Computed values

Compound & Symmetry & Case & Theory & Remark & Result & lab value \\
\hline
AuCu3-type YPd3 & - & - & r²SCAN & - & net spin moment 0.00 μB/atom & - \\
ReOs3Ir3 & P63/m, no. 176 & - & r²SCAN & - & volume 14.1 Å³/atom & - \\
Y2Pd8Si3As2 & Cmce, no. 64 & - & r²SCAN & - & E_f -0.89 eV atom⁻¹ & - \\
ZrTeO5 & P21/c, no. 14 & - & r²SCAN & - & crystallographic density Dx 5.80 g cm⁻³; energy above the lowest-energy combination of other phases 41 meV/atom; cohesive energy 5.29 eV atom⁻¹ & - \\
HfTa2N3 & P3112, no. 151 & - & r²SCAN & - & net spin moment 0.00 μB/atom & - \\
Y17Zr2N21 & P4mm, no. 99 & - & r²SCAN & - & net spin moment 0.00 μB/atom & - \\
Heusler Fe2MnSi & - & (110)-oriented surface, slab: large & the study of adsorption in BEEF-vdW (on RPBE's structures) & - & standard deviation of the nitrogen adsorption energy over the BEEF-vdW ensemble 0.29 eV; standard deviation of the oxygen adsorption energy over the BEEF-vdW ensemble 0.18 eV; σ_BEEF-vdW(ΔE_ads(N) − ΔE_ads(O)) 0.25 eV & - \\
PrGaO3 & Pnma & (010) surface & r²SCAN & - & surface formation energy 1.40 J m-2 & - \\
LiTi3O2 & P63/mmc, no. 194 & - & r²SCAN & - & crystallographic density Dx 4.26 g cm⁻³; energy above the lowest-energy combination of other phases 85 meV/atom; cohesive energy 5.45 eV atom⁻¹; D(EF) 0.68 per eV per atom & - \\
Si3O6S & P21, no. 4 & - & HSE06 & - & calculated E_gap 3.38 eV & - \\
Ti3Ga2B4 & P-6m2, no. 187 & - & PBEsol & - & bulk modulus K 169 GPa & - \\
Li2Ba2AsP & Pmmn, no. 59 & - & HSE06 & - & calculated E_gap 1.61 eV & - \\
Ca6MgO7 & R-3, no. 148 & - & r²SCAN & - & elastic shear modulus 84 GPa; modulus of elasticity in tension 204 GPa & - \\
Re4TcC3 & Cmcm & - & r²SCAN & - & bulk modulus K 405 GPa & - \\
Heusler ScCu2In & - & - & r²SCAN & - & bulk modulus K 109 GPa & - \\
FeRh2Zn & P4/mmm & - & r²SCAN & - & net spin moment 1.15 μB/atom & - \\
ordered Ta0.5Nb0.5Ru3 & Fm-3m, no. 225 & - & r²SCAN & - & net spin moment 0.00 μB/atom & - \\
InTi3N2 & P63/mmc, no. 194 & (10-10)-oriented surface & r²SCAN & - & electron work function 3.56 eV & - \\
Pd5AlI2 & I4/mmm, no. 139 & - & r²SCAN & - & net spin moment 0.00 μB/atom & - \\
CmZrO4 & Fd-3m & - & HSE06 & - & calculated smallest direct band-gap energy Eg,dir 1.22 eV & - \\
tellurium trioxide (TeO3) & Fd-3m, no. 227 & - & HSE06 & - & E_f -0.78 eV atom⁻¹ & TeO3 (R-3c): formation enthalpy = -352 kJ/mol \\
Ti5Ta2Si2N10 & P-3m1 & (0001) surface & r²SCAN & - & surface formation energy 0.06 J m-2 & - \\
SrLaPrCo2ThO8 & P4bm, no. 100 & - & HSE06 & 4f moments left out & net spin moment 0.00 μB/atom & - \\
PbIn2O5 & Cmcm, no. 63 & - & r²SCAN & - & crystallographic density Dx 7.17 g cm⁻³; energy above the lowest-energy combination of other phases 43 meV/atom; cohesive energy 4.18 eV atom⁻¹ & - \\